First-principles data

| Compound | System | Theory | Remark | Common logarithm of the net per-site reaction rate in s⁻¹ at 150 °C, competition from other reactions ignored | Common logarithm of the net per-site reaction rate in s⁻¹ at 250 °C, competition from other reactions ignored | Common logarithm of the net per-site reaction rate in s⁻¹ at 350 °C, competition from other reactions ignored |
|---|---|---|---|---|---|---|
| bare Ru(0001) | reaction HfI4 → HfI4* (between the inhibitors) at a full inhibitor layer of 3-hexyne (bound by hexyne → C6H9* + ½ H2; 3.2 per nm²), less one molecule per cell,, 1.57 nm² cell, gas at 10 Pa | transition-state theory on r²SCAN+rVV10 | not checked against measurements; from a constrained structure, not a true saddle; the inhibitors move aside, over an unknown barrier; the top may be a constrained point on the way into the layer; with estimated vibrations | 0.4 | 0.0 | -0.2 |